First-principles data

The reaction Y(MeCp)3 → C18H20Y* + H* (by C-H scission, on the surface's metal atoms; Y(MeCp)3 = tris(methylcyclopentadienyl)yttrium) at a full inhibitor layer of aniline (bound by aniline → C6H6N* + ½ H2; 4.5 per nm²) on bare TiN(100) (1.78 nm² cell, gas at 10 Pa) was studied in transition-state theory on rev-vdW-DF2//r²SCAN+rVV10 (remark: not checked against measurements; a higher saddle may lie on the way; from a constrained structure, not a true saddle; with estimated vibrations), where its Arrhenius activation energy Ea with the adsorbed state as initial state, T = 250 °C equals 3.25 eV, its log k (base 10, k in s⁻¹) for the surface reaction from the adsorbed state at 250 °C equals -18.0 and its decadic logarithm of the reaction probability per incident molecule at 250 °C equals -32.7.
The reaction O-H* + HfCpCl3 → O-Hf(C5H5)Cl2* + HCl (HfCpCl3 = trichloro(cyclopentadienyl)hafnium) at a full inhibitor layer of aniline (bound by aniline + OH* → C6H6N* + H2O; 4.2 per nm²), less one molecule per cell, on a-HfO2 (6.7 OH/nm²) (cell footprint 1.19 nm²) was studied in HSE06-D3(BJ)//r²SCAN+rVV10 (remark: not checked against measurements; from a constrained structure, not a true saddle; one patch of a glass that a learned potential made; the true top may be higher), where its transition-state energy referenced to the reactants at infinite separation equals 0.18 eV, its barrier height measured from the adsorbed state equals 1.11 eV and its shift of the transition-state energy by the inhibitor, inhibited less uninhibited surface, each at its best site equals 1.59 eV.
Within optB88-vdW//r²SCAN+rVV10, the reaction [C6H5N]H* + Hf(NMe2)4 → [C6H5N]Hf(NMe2)3* + HNMe2 (Hf(NMe2)4 = tetrakis(dimethylamido)hafnium) at a full inhibitor layer of aniline (bound by aniline → C6H6N* + H*; 1.4 per nm²) on amorphous SiO2 after drying, with exposed, strained Si and a free OH coverage of 1.4 per nm² (cell footprint 1.45 nm²) (remark: not checked against measurements; one patch of a glass that a learned potential made; the slab has a lower form) is found to have a ΔE, separated reactants → adsorbed products of -1.62 eV and a reaction energy between isolated reactants and isolated products of -0.76 eV.
The reaction C6H6N* + NH3 → aniline + NH2* at a full inhibitor layer of aniline (bound by aniline → C6H6N* + ½ H2; 2.7 per nm²) on clean tungsten (110) surface (A = 1.48 nm², P = 10 Pa) was studied in transition-state theory on rev-vdW-DF2//r²SCAN+rVV10 (remark: r2SCAN+rVV10 missed its lab check on layers' densities and losses; includes a rearrangement of the surface; the loss may only thin the layer), where its log10(r_net / s⁻¹) per site at 150 °C, competing reactions neglected equals -10.1, its log10(r_net / s⁻¹) per site at 250 °C, competing reactions neglected equals -6.8, its log10(r_net / s⁻¹) per site at 350 °C, competing reactions neglected equals -4.5 and its log10(r_net / s⁻¹) per site at 450 °C, competing reactions neglected equals -3.0.